DFT results

r2SCAN on HSE06 geometries gives F on O's site next to N on O's site in InGaZnO4 (P2/m) (Ga and Zn ordered in rows, charge +1, spin 1/2, on the O site with 2 Ga and 2 Zn at a mean 2.03 Å and the O site with 3 In and 1 Zn at a mean 2.12 Å, about Cs symmetry, nucleus: Zn with 3 O at 1.94 to 2.15 Å, 1 N at 1.95 Å and 1 F at 2.20 Å, 1.95 Å from the atom with the most spin) (remark: the isotropic part lacks core polarization) an isotropic hyperfine coupling constant of ⁶⁷Zn of -30.6 MHz and a ⁶⁷Zn anisotropic hyperfine constant b (A∥ = a + 2b) of -1.72 MHz.